Computed values

PET-OMAD-S (machine-learned potential) run on Cu3AgSn5 (I-4m2) finished: cell volume per atom = 20.5 Å^3/atom
DFT-r2SCAN run on K4HF3 (Pm-3m) finished: cell volume per atom = 19.4 Å^3/atom
optPBE-vdW run on Ti3W3C4 (P3m1) finished: cell volume per atom = 12.5 Å^3/atom
r²SCAN+D3(BJ) run on Zr2SnTiTe8 (C2/m) finished: cell volume per atom = 31.5 Å^3/atom
HSE06+D3 run on C20F14N4 (P-1), at 3 GPa finished: cell volume per atom = 10.8 Å^3/atom
DFT-r2SCAN run on Zr7Mo (P4/mmm) finished: cell volume per atom = 21.8 Å^3/atom
PET-OMat-S (machine-learned potential) run on Cr3W (Immm) finished: cell volume per atom = 12.8 Å^3/atom
DFT-r2SCAN run on TlCoF3 (P4/mmm) finished: cell volume per atom = 13.9 Å^3/atom